Calculated properties

crystal	symmetry	method	E_g,dir − E_g (HSE06+SOC) [eV]	HSE06 energy gap without minus with spin-orbit interaction [eV]
tetragonal Pd2SiS4	No. 129	HSE06 with spin-orbit coupling	0.20	-0.01